Simulation summary

r²SCAN+rVV10 run on Bi2CoY6 [No. 44] finished: width of the hyperbolic range of photon energy = 0.00 eV, chroma C* = 5, lightness L* = 70, redness a* = 5, yellowness b* = -1, least plasma energy over polarisations = 1.02 eV
r²SCAN, from the optical spectrum run on ordered Zr0.5Ti0.5Zn [No. 123] finished: plasma energy of the free electrons = 1.87 eV
r²SCAN+rVV10 run on InSbSn [No. 156] finished: net magnetic moment = 0.00 μB/atom
Boltzmann equation in r²SCAN+rVV10 run on ordered Mg0.75Hg0.25Te [No. 121], temperature: 300 finished: mean lattice thermal conductivity at 300 K by the Boltzmann equation in r2SCAN = 1.90 W/(m K), lattice thermal conductivity in its worst direction at 300 K by the Boltzmann equation in r2SCAN = 1.78 W/(m K), ratio of the best direction's lattice thermal conductivity to the worst's at 300 K by the Boltzmann equation in r2SCAN = 1.10, mean width of the phonons, as a share of their frequency, at 300 K by the Boltzmann equation in r2SCAN = 1.91 %, share of the lattice thermal conductivity that is tunnelling between modes at 300 K by the Boltzmann equation in r2SCAN = 4.12 %